Task: estimate the r2SCAN+rVV10 result for a (0001)-oriented surface of NaTh₂Ga₂Ge₂N₂ (P3̄m1, no. 164).
Answer: surface energy 0.51 J/m2

Task: estimate the r2SCAN meta-GGA result for a (210)-oriented surface of Rh₂As (Fm3̄m, no. 225).
Answer: surface energy 1.77 J/m2

Q: What does r2SCAN meta-GGA give for a (100)-oriented surface of Sr₅Pt₆Ga₆ (Im3̄m, no. 229)?
A: The surface energy is 0.94 J/m2.

Task: estimate the r2SCAN meta-GGA result for a (211)-oriented surface of cubic strontium titanium trioxide (Pm3̄m, no. 221).
Answer: surface energy 1.24 J/m2